Ba$_{2}$SrTi$_{3}$O$_{9}$ in No. 38 (-1.5% (001) biaxial strain, out-of-plane dimension fixed) was studied in DFT (PBEsol) (remark: doubtful), where its hole mass (harmonic mean over directions) equals 1.147 m_e.
Zr4HfO10 in R-3m (+2% biaxial strain in the (0001) plane) was studied in DFT (PBE), where its hole mass (harmonic mean over directions) equals 0.719 m_e.
AlB$_{5}$As$_{6}$ in No. 38 was studied in PBE+D3(BJ), where its volume equals 18.6 Å³/atom.
SrCaCu$_{2}$O$_{4}$ in No. 139 (ε$_{biax}$ = +1% in the (001) plane) was studied in DFT (PBE), where its density of states within about 0.2 eV of the Fermi level equals 0.196 states/eV per atom and its energy relative to the unstrained cell equals 2.351 meV/atom.
InAlN$_{2}$ in No. 160 (8 GPa) was studied in DFT (PBEsol), where its volume equals 12.3 Å³/atom.
Within DFT (PBE), SnTe in Cmcm (remark: doubtful) is found to have a density of states within about 0.2 eV of the Fermi level of 0.026 states/eV per atom.
Within DFT (PBE), Tl$_{2}$LiInCl$_{6}$ in No. 164 ([0001] axis strained uniaxially by -2%) is found to have a lattice constant a of 7.229 Å, a lattice constant c of 6.245 Å, a density of 4.367 g/cm³, a mean distance to the nearest neighbour of 2.706 Å, a shortest distance from In to its first shell of neighbours of 2.538 Å and a longest distance from In to its first shell of neighbours of 2.538 Å.
Within MACE-MPA-0 (machine-learned potential), L12 TaIr3 in Pm-3m is found to have a shear modulus (Hill average) of 222.1 GPa, a Young's modulus (Hill average) of 560.5 GPa, an elastic constant C11 of 637.5 GPa, an elastic constant C12 of 269.4 GPa, an elastic constant C44 of 251.8 GPa and a Poisson's ratio (Hill average) of 0.262.
Pb$_{3}$HfZr$_{2}$O$_{9}$ in No. 156 (ε$_{biax}$ = +1.5% in the (0001) plane) was studied in DFT (PBEsol), where its hole mass (harmonic mean over directions) equals 0.857 m_e, its energy relative to the unstrained cell equals 5.063 meV/atom and its mean in-plane stress, positive in tension equals 3.952 GPa.
In$_{2}$O$_{3}$ in No. 115 was studied in DFT (PBEsol), where its density of states within about 0.2 eV of the Fermi level equals 0.251 states/eV per atom.
Sc2Ge2Te5 in P-3m1 (+1.2% biaxial strain in the (0001) plane) was studied in DFT (LDA), where its volume equals 27.5 Å³/atom.
Within DFT (PBE), SnSi$_{4}$C$_{5}$ in No. 119 (under +1.12% shear between [110] and [001]) is found to have a mean distance to the nearest neighbour of 1.930 Å, a shortest distance from Sn to its first shell of neighbours of 2.131 Å and a longest distance from Sn to its first shell of neighbours of 2.140 Å.
Within DFT (PBE), Zn2SSe in P3m1 (-0.75% biaxial strain in the (0001) plane) is found to have a calculated smallest direct gap of 1.714 eV.
Within PBEsol+U, GaTiTaO$_{6}$ in No. 102 is found to have a hole mass (harmonic mean over directions) of 1.753 m_e.
Within DFT (LDA), SnSi$_{7}$C$_{4}$Ge$_{4}$ in No. 156 (ε$_{biax}$ = +1.6% in the (0001) plane) is found to have a density of states within about 0.4 eV of the Fermi level of 0.119 states/eV per atom.
Al$_{2}$B$_{2}$N$_{3}$P in No. 156 was studied in DFT (PBEsol), where its formation energy equals -0.87 eV/atom.
Within DFT (PBEsol), ScInAl$_{2}$O$_{6}$ in No. 164 is found to have a hole mass (harmonic mean over directions) of 1.560 m_e, a shear modulus (Hill average) of 97.19 GPa, a Young's modulus (Hill average) of 251.2 GPa, an elastic constant C11 of 311.5 GPa and an elastic constant C12 of 150.2 GPa.
the tungsten molybdenum rhenium sulfide WMo2ReS8 in Pmm2 was studied in r2SCAN+rVV10, where its density of states within about 0.4 eV of the Fermi level equals 0.227 states/eV per atom.
WSe$_{3}$ in No. 113 was studied in DFT (PBE), where its mean electron effective mass equals 2.06 m_e.
Na2CaOF2 in P4/mmm (+0.5% biaxial strain in the (001) plane) was studied in DFT (PBE), where its calculated smallest direct gap equals 2.172 eV.
Ta$_{2}$AsP in No. 187 was studied in DFT (PBE) (remark: doubtful: it includes the strain energy of another functional's geometry), where its formation energy equals -0.74 eV/atom.
Within DFT (PBE), In3Au in Fm-3m (on the lattice of In3Ga) is found to have a calculated band gap of 0.00 eV.
Within PBE+D3, AgAlTe$_{2}$ in No. 38 is found to have a formation energy of -0.13 eV/atom.
GaAl2P3 in P3m1 was studied in GW (G₀W₀@PBE), where its calculated band gap equals 2.20 eV.
Within PET-OMAD-S (machine-learned potential), AgGaC in No. 216 is found to have a volume of 13.5 Å³/atom.
Within DFT (PBEsol), Si$_{6}$C$_{5}$Ge in No. 8 (-4.5% (010) biaxial strain, out-of-plane dimension fixed) is found to have a mean distance to the nearest neighbour of 1.871 Å, a shortest distance from Si to its first shell of neighbours of 1.800 Å and a longest distance from Si to its first shell of neighbours of 2.200 Å.
A 2D sheet of PtSe$_{2}$ (in-plane uniaxial ε = -1.2%, ⊥ shortest lattice translation) was studied in DFT (PBEsol), where its mean distance to the nearest neighbour equals 2.491 Å, its height between the outermost atoms equals 2.611 Å, its shortest distance from Pt to its first shell of neighbours equals 2.491 Å, its longest distance from Pt to its first shell of neighbours equals 2.498 Å and its transverse strain in the plane equals 0.342 %.
TeMoO6 in P4mm was studied in SevenNet-l3i5 (machine-learned potential), where its bulk modulus equals 144 GPa.
Within DFT (r2SCAN), In$_{5}$PAs$_{4}$ in No. 8 is found to have a formation energy of -0.39 eV/atom.
Within PET-OMat-S (machine-learned potential), ThZn$_{2}$ in No. 191 (remark: without LO-TO splitting) is found to have a highest zone-center phonon frequency of 183 cm-1.
Within DFT (PBE), Ga$_{3}$AlAs$_{4}$ in No. 38 ([001] axis strained uniaxially by -4.5%) is found to have a longest distance from Ga to its first shell of neighbours of 2.489 Å and a mean transverse strain of 1.502 %.
Within DFT (PBE), Pb2ZrHfO6 in P4/mmm (remark: doubtful) is found to have a hole mass (harmonic mean over directions) of 1.657 m_e.